1. Mg5S3TeSe (Imm2): HSE06 hybrid DFT atomic volume 19.8 Å3/atom
2. Co3ZrSc2 (P-3m1), Co-site Ir (next to 4 Sc and 4 Zr), 1 in 18: PBEsol+DMFT largest lasting magnetic moment of any d shell in the paramagnetic regime 0.363 μ_B, max. instantaneous d moment 1.452 μ_B
3. AlB2N3 (Pm), N-site S (site 4 of 6), 1 in 36: HSE06 hybrid DFT (remark: doubtful: it includes the strain energy of another functional's geometry) substitutional energy 4.82 eV
4. Rh2LaSi2 (I4/mmm), (100) surface plane, 8.2 Å film: WC workfunction 4.16 eV
5. Ga4NiTi5 (P4/mmm): r2SCAN meta-GGA unit-cell parameter a 2.789 angstrom, lattice parameter c 19.24 angstrom, crystallographic density Dx 6.403 g/cm³, average nearest-neighbor distance 2.733 angstrom, minimum atomic pair distance r_min 2.604 angstrom
6. SrS3 (Aea2), (010) surface, 12.1 Å film: DFT (PBEsol) theoretical smallest valence-to-conduction band gap at the same k-point 1.167 eV
7. CoTa4P (I422), neutral antisite Ta on the Co sublattice, 24-atom cell: r2SCAN meta-GGA mean density of states in a window of roughly ±0.4 eV centred on EF 0.631 states/eV per atom
8. Cr2W, film, in (10-10) orientation,, about 8 Å thick: SOGGA workfunction 4.54 eV
9. Ta2O5 (Cmmm), Pd substituting for Ta, 8.33% Pd: r2SCAN meta-GGA unit-cell parameter a 3.850 angstrom, unit-cell parameter b 12.97 angstrom, lattice parameter c 3.851 angstrom, average distance from the impurity site to the 6 nearest atoms 1.966 angstrom, atomic volume change ΔΩ/Ω0 -0.355 %
10. AlZn3Sr3 (P-1): DFT (PBEsol) mean density of states in a window of roughly ±0.4 eV centred on EF 0.722 states/eV per atom
11. W2VSi6 (I4/mmm), (110) surface plane, 6.7 Å film: vdW-DF3-opt1 mean density of states in a window of roughly ±0.2 eV centred on EF 0.789 states/eV per atom
12. hexagonal Mn3Ge (P63/mmc), Ge-site Ir, 1 in 6: r2SCAN meta-GGA substitutional energy 0.51 eV
13. SnV2HfS8 (Pm): HSE06+D3(BJ) magnetic moment per atom 0.17 μ_B/atom
14. plutonium dihydride (Fm-3m), neutral interstitial C, 24-atom cell: r²SCAN+SOC (remark: not the ground state) mean density of states in a window of roughly ±0.4 eV centred on EF 0.830 states/eV per atom, total magnetic moment per cell 39.4 μ_B, highest spin moment of any atom 4.835 μ_B, magnitude of the largest atomic orbital magnetic moment 1.716 μ_B
15. ordered Zr0.75Ti0.25Se2 (R-3m), Zr-site In, 1 in 6: rVV10 mean density of states in a window of roughly ±0.4 eV centred on EF 0.290 states/eV per atom
16. FeNbP (Pnma): HSE06 hybrid DFT E_form -0.59 eV per atom
17. GaSc3O6 (Cmc21): r2SCAN meta-GGA unit-cell parameter a 8.285 angstrom, unit-cell parameter b 10.42 angstrom, lattice parameter c 5.117 angstrom
18. Au2NiCd3 (P4/mmm): DFT (PBEsol) mean density of states in a window of roughly ±0.4 eV centred on EF 0.389 states/eV per atom
19. Nb8Fe (Fmmm), (010) surface, 19.4 Å film: DFT (PBEsol) surface energy σ 2.55 J m-2
20. NiLaGe3 (I4mm), Ge-site Al (5-fold site), 1 in 15: DFT-LDA mean density of states in a window of roughly ±0.4 eV centred on EF 0.302 states/eV per atom
21. PdSi2 (Pnnm): r2SCAN meta-GGA atomic volume 15.8 Å3/atom
22. Ni2AuSn4 (R-3m), As substituting for Au, 1 in 4: HSE03 mean density of states in a window of roughly ±0.4 eV centred on EF 0.321 states/eV per atom
23. Sn7Y3 (Cmmm), (100) surface plane, 8.7 Å film: r²SCAN+rVV10 workfunction 3.97 eV
24. Sn2S3Se (C2/m), sheet, 2 layers: HSE06+D3 theoretical smallest valence-to-conduction band gap at the same k-point 1.989 eV